First-principles data

amorphous Si3N4 with 4.3 NH2 and 4.3 NH per nm², reaction NH2* + butanal → N=C4H8* + H2O, 1.16 nm² cell by HSE06-D3(BJ)//r2SCAN+rVV10 (remark: r2SCAN+rVV10 missed its lab check on barriers; its edge-sharing tetrahedra may be unusually reactive; one patch of a glass that a learned potential made; the slab has a lower form) => transition-state energy relative to the adsorbed state 1.49 eV, apparent activation energy relative to the separated reactants 0.75 eV
(0001)-oriented α-Al₂O₃ with a hydroxylated surface, 15.3 bridge-bonded OH per nm², reaction O-AlMe2* + H2O2 → O-AlMe(OMe)* + H2O (oxidant's insertion; following O-H* + AlMe3 → O-AlMe2* + CH4; the grafted Al is bonded to one O and one OH of the surface), 1.37 nm² supercell by r2SCAN+rVV10 (remark: not checked against measurements) => forward reaction barrier from the adsorbed state 0.35 eV, TS energy vs. separated reactants -0.50 eV, barrier for the back reaction of the adsorbed products 4.29 eV, overall energy barrier including desorption (largest rise from any state to a later one) 0.76 eV
otherwise H-terminated GaN(0001) with one Al atom substituted at the nearest equivalent top-layer site not bonded to the reaction site, reaction NH2* + H* → NH3(g) (recombinative desorption) at two neighbouring top atoms (Ga-NH2 and Ga-H), H-covered to 0.75 monolayer, 1.05 nm² periodic surface cell by ωB97M-V//r2SCAN+rVV10 (remark: r2SCAN+rVV10 missed its lab check on barriers; the surface rearranged as it relaxed) => activation energy from the start of the reaction path 1.95 eV, barrier for the back reaction of the adsorbed products 0.70 eV, overall energy barrier including desorption (largest rise from any state to a later one) 3.20 eV
α-cristobalite SiO2(101) with 4.9 single silanols per nm², reaction O-Zr(C5H5)(NMe2)2* + H2O → O-Zr(C5H5)(NMe2)(OH)* + HNMe2 (co-reactant's ligand exchange; following O-H* + ZrCp(NMe2)3 → O-Zr(C5H5)(NMe2)2* + HNMe2; the grafted Zr is bonded to one O of the surface), 1.63 nm² cell by ωB97M-V//r2SCAN+rVV10 (remark: r2SCAN+rVV10 missed its lab check on barriers; a barrierless path may exist) => forward reaction barrier from the adsorbed state 0.25 eV, TS energy vs. separated reactants -0.41 eV, barrier for the back reaction of the adsorbed products 0.64 eV, overall energy barrier including desorption (largest rise from any state to a later one) 0.40 eV
clean strained Si(001)-(2×1), ε∥ = −3.0%, reaction Si2H6(g) → SiH3* + SiH3* (dissociative adsorption; the two halves go to facing atoms of two dimer rows) at whichever two nearby dimer atoms give the lowest path (bare Si and bare Si), 2.22 nm² supercell by rev-vdW-DF2//r2SCAN+rVV10 (remark: r2SCAN+rVV10 missed its lab check on barriers; a state with two lone dangling bonds may have a lower, spin-polarized form) => forward reaction barrier from the adsorbed state 0.54 eV, TS energy vs. separated reactants -0.06 eV, reverse activation energy 1.58 eV, overall activation energy, largest rise from any state to a later one 0.54 eV
(2×1) Si₀.₅Ge₀.₅(100) with one chlorine atom chemisorbed on each atom of the surface dimers, etch step (*GeCl)(*Si)2SiCl + HCl(g) → (*Si)2SiCl2 + *GeHCl (HCl breaking the Si-Ge dimer bond), reacting Si initially bonded to Cl (2.05 Å), Si (2.34 Å), Si (2.36 Å) and Ge (2.47 Å), breaking the 2.47 Å bond, cell area 1.22 nm² by r2SCAN+rVV10 (remark: this method missed its lab check on barriers; one random arrangement of the alloy) => ΔE‡ relative to the adsorbed reactants 1.69 eV, ETS (relative to separated reactants) 1.52 eV, reverse activation energy 1.63 eV, overall activation energy (maximum energy increase from any state to any subsequent state) 1.69 eV
otherwise H-covered Ge(001) with a (2×1) reconstruction, reaction Br* + H* → HBr(g) (recombinative desorption) at neighbouring atoms of two dimers in one row (Ge-Br and Ge-H), 2.56 nm² supercell by RPBE//r2SCAN+rVV10 (remark: r2SCAN+rVV10 missed its lab check on barriers; no saddle was found) => activation energy barrier (Ea) 1.81 eV
bare W(110), reaction HfCp2Cl2 → HfC10H8Cl* + H* + H* + Cl* (in which further bonds part too; HfCp2Cl2 = dichlorobis(cyclopentadienyl)hafnium), 1.13 nm² cell by rev-vdW-DF2//r2SCAN+rVV10 (remark: r2SCAN+rVV10 missed its lab check on barriers; other bonds change too; the adsorbed molecule has a nearly broken bond; the saddle covers only part of the step; the saddle may be that of another motion) => transition-state energy relative to the adsorbed state 0.02 eV
otherwise H-covered GaN(0001), reaction OH* + H* → H2O(g) (recombinative desorption) at two neighbouring top atoms (Ga-OH and Ga-H), H on three top atoms in four, 1.05 nm² cell by RPBE//r2SCAN+rVV10 (remark: r2SCAN+rVV10 missed its lab check on barriers) => activation energy barrier (Ea) 1.50 eV, barrier for the back reaction of the adsorbed products 0.08 eV, overall energy barrier including desorption (largest rise from any state to a later one) 2.16 eV
GaP(001) 2×2 surface under H coverage, reaction PH3(g) + H* → PH2* + H2(g) (exchange with a surface group; the molecule's H atom bonds to the surface group's H atom, and the rest of the molecule stays on the surface) at a surface P atom, one H per dimer, 1.18 nm² cell by ωB97M-V//r2SCAN+rVV10 (remark: not checked against measurements) => forward reaction barrier from the adsorbed state 2.58 eV, TS energy vs. separated reactants 2.20 eV, barrier for the back reaction of the adsorbed products 1.75 eV, overall energy barrier including desorption (largest rise from any state to a later one) 2.58 eV
amorphous HfO2 with 6.7 OH per nm², reaction OH* + HexSH → C6H13S* + H2O (HexSH = hexanethiol), 1.19 nm² cell by ωB97M-V//r2SCAN+rVV10 (remark: r2SCAN+rVV10 missed its lab check on barriers; a higher saddle may lie on the way; an approximate top, which may be no true saddle; one patch of a glass that a learned potential made) => transition-state energy relative to the adsorbed state 0.59 eV, apparent activation energy relative to the separated reactants -0.74 eV
hydroxylated anatase TiO₂(001) with 4.7 terminal OH/nm², reaction O-H* + Ti(OiPr)4 → O-Ti(OiPr)3* + iPrOH (first ligand exchange), 1.28 nm² supercell by r2SCAN+rVV10 (remark: this method missed its lab check on barriers; a barrierless path may exist; a lower path may exist) => forward reaction barrier from the adsorbed state 0.17 eV, TS energy vs. separated reactants -1.41 eV, barrier for the back reaction of the adsorbed products 0.07 eV, overall energy barrier including desorption (largest rise from any state to a later one) 1.03 eV